Calculated properties

| crystal | space group | system | theory | result |
|---|---|---|---|---|
| orthorhombic Au₂GaSc | No. 38 | (001) slab, slab: large | learned potential, on a structure that it relaxed and DFT didn't | MLIP adsorption energy of H (MLIP-relaxed structure, no DFT relaxation) -0.41 eV; MLIP adsorption energy of S (MLIP-relaxed structure, no DFT relaxation) -1.11 eV; adsorption energy of H relative to that of S from a machine-learned potential, on a structure relaxed with that potential rather than DFT 0.70 eV |
| tetragonal MnO₆Ti₂ | No. 136 | - | r2SCAN+U | atomic volume 10.1 Å3/atom |
| tetragonal Ag₂₀Bi₂F₃₂RhTh | No. 121 | - | HSE06 | computed band gap E_g 1.88 eV |
| La2Y5Hf6N15 | C2/m | (111) surface | r2SCAN | surface energy 1.78 J/m² |